crystal, space group, functional, field gradient Vzz at In [10²¹ V/m²], asymmetry η of the gradient at In, frequency of ¹¹⁵In's highest NQR line [MHz], quadrupole coupling of ¹¹⁵In [MHz]
RbAu4In2, I4/mcm, r2SCAN+rVV10, -13.11, 0.53, 39.84, 244.69